Q: What does HSE06 hybrid DFT give for Mn_Ge in rutile germanium(IV) oxide (No. 136) (charge -1, spin 2, about D2h symmetry)?
A: The total germanium spin population is 0.04 electrons, the total manganese spin population is 3.73 electrons and the total oxygen spin population is 0.23 electrons.